KHO [Cmc2$_1$, No. 36] was studied in SOGGA11-X, where its calculated bandgap equals 7.43 eV.
Within hybrid DFT (HSE06), CrRh$_4$CuGa$_2$ [P4/mmm, No. 123] is found to have a calculated bandgap of 0.00 eV.
La$_4$N$_2$S$_3$ [C2/c, No. 15] (+3% uniaxial strain along [010], other dimensions held) was studied in TASK, where its calculated bandgap equals 2.87 eV.
ScAlCl6 [C2] was studied in DD-r2SCANH+SOC, where its calculated bandgap equals 7.11 eV.
Within hybrid DFT (HSE06), spinel ZnGa$_2$O$_4$ [Fd$\bar{3}$m, No. 227] is found to have a calculated bandgap of 4.40 eV.
anosovite-type Ta$_3$N$_5$ (+2.25% biaxial strain in the (010) plane, other dimensions held) was studied in HISS+SOC, where its calculated bandgap equals 2.70 eV.
Within DD-r2SCANH, NaRb2TlF6 [R-3] (-0.75% biaxial strain in the (0001) plane) is found to have a calculated bandgap of 8.99 eV.
ordered Si$_{0.5}$Sn$_{0.25}$Ge$_{0.25}$ [Cc, No. 9] (+2% uniaxial strain along [001]) was studied in MS-PBEl, where its calculated bandgap equals 0.79 eV.